First-principles data

Q: What does r²SCAN on HSE06 geometries give for the vacancy–nitrogen complex (VZn–NO) in B4 ZnO (charge +1, spin 1, about C1 symmetry, nucleus: Zn with 3 O at 1.92 to 1.94 Å and 1 N at 2.16 Å, 2.16 Å from the atom with the most spin) (remark: the isotropic part lacks core polarization)?
A: The isotropic ⁶⁷Zn hyperfine coupling a is 17.7 MHz and the axial ⁶⁷Zn hyperfine coupling b (A∥ = a + 2b) is 3.32 MHz.

Q: What does DD-PBE0 on HSE06 geometries give for the vacancy–tin complex (VZn–SnGa) in ZnGaInO4 (P2/m) (Ga and Zn ordered in rows, charge 0, spin 1/2, about C1 symmetry, nucleus: Zn with 4 O at 1.96 to 2.01 Å, 4.4 Å from the atom with the most spin) (remark: this charge is never the stable one; the isotropic part lacks core polarization)?
A: The isotropic ⁶⁷Zn hyperfine coupling a is -2.38 MHz and the axial ⁶⁷Zn hyperfine coupling b (A∥ = a + 2b) is 0.36 MHz.